First-principles data

1. zircon-type YAsO4 (space group I41/amd): a search for surface states (r2SCAN) calculated total extent of surface states into the band gap 0.41 eV, calculated band gap narrowing due to occupied surface states 0.41 eV, calculated in-gap extent of unoccupied surface states below the bulk CBM 0.00 eV
2. monoclinic Sr₄GeSi₃O₈(OH)₈ (space group P2): a search for surface states (r2SCAN) (remark: may differ on a face or cut of like energy) calculated total extent of surface states into the band gap 0.50 eV, calculated band gap narrowing due to occupied surface states 0.36 eV, calculated in-gap extent of unoccupied surface states below the bulk CBM 0.14 eV